Calculated properties

FeCo2NiSe6 (R3), Pt substituting for Co (site 2 of 2), 1 in 6 | LDA (remark: doubtful: it includes the strain energy of another functional's geometry) | energy of substitution 0.37 eV
Nb6Mn3O11 (P-3m1, #164), point defect Va_{O}⁰ (next to 4 Nb), 40-atom supercell | PBEsol (remark: not the ground state; doubtful: the moment doesn't fit the electron count, so bands are partly filled on this k-mesh) | calculated energy gap between occupied and unoccupied states 0.000 eV
Y2RuIn3 (P63/mmc, #194) | r2SCAN | formation energy -0.51 eV atom⁻¹
Pt2Cu3Zn3 (Pmmm, #47) | SOGGA11 | electronic density of states near the Fermi level (within about 0.4 eV) 0.292 states/eV per atom